First-principles data

[r2SCAN] TaNb2B2 in P4/mbm, #127: interband contribution to ε_2 at 0.5 eV = 37, interband contribution to ε_2 at 0.75 eV = 33, interband contribution to ε_2 at 1 eV = 33, interband contribution to ε_2 at 1.25 eV = 31, interband contribution to ε_2 at 1.5 eV = 28, interband contribution to ε_2 at 2 eV = 24
[r2SCAN] SrRh4As12 in Im-3, #204: interband contribution to ε_2 at 0.5 eV = 34, interband contribution to ε_2 at 0.75 eV = 21, interband contribution to ε_2 at 1 eV = 9.8, interband contribution to ε_2 at 1.25 eV = 6.1, interband contribution to ε_2 at 1.5 eV = 5.6, interband contribution to ε_2 at 2 eV = 12
[r2SCAN] Ag3In2SbSe6 in P-3m1, #164: interband contribution to ε_2 at 3 eV = 25, interband contribution to ε_2 at 5 eV = 8.0
[r2SCAN] ScHfSb in I4/mmm, #139: interband contribution to ε_2 at 3 eV = 13, interband contribution to ε_2 at 5 eV = 9.8